{"formula": "single Bi atom on unsupported 1H-phase WSe2 monolayer with a pore left by removing one W and its full shell of six Se", "case": "at its adsorption site", "xc": "r²SCAN+rVV10", "q_Bader(Bi) [e]": -0.23, "Hirshfeld moment on Bi [μB]": 0.04, "total magnetic moment [μB]": 1, "nearest-neighbour Bi–W distance [angstrom]": 3.07}
{"formula": "an extra Bi atom in hydrogenated amorphous silicon carbonitride (SiCN:H) with 39% H", "case": "charge +2, mean over cells' lowest sites", "xc": "r2SCAN", "remark": "the glass is a bond-switching model", "q_Bader(Bi) [e]": 1.04, "total magnetic moment [μB]": 1}
{"formula": "one Bi atom on substrate-free graphene with a complex of one C vacancy and 3 N substitutionals on its rim sites", "case": "at its adsorption site", "xc": "r²SCAN+rVV10", "q_Bader(Bi) [e]": 0.79, "Hirshfeld moment on Bi [μB]": 1.30, "total magnetic moment [μB]": 2, "nearest-neighbour Bi–N distance [angstrom]": 2.37}
{"formula": "lone bismuth atom on a free-standing one-layer 1H-MoS2 membrane with one missing S atom in the top face", "case": "at its adsorption site for approach from above", "xc": "r²SCAN+rVV10", "q_Bader(Bi) [e]": 0.35, "Hirshfeld moment on Bi [μB]": 0.22, "total magnetic moment [μB]": 1, "nearest-neighbour Bi–Mo distance [angstrom]": 2.87}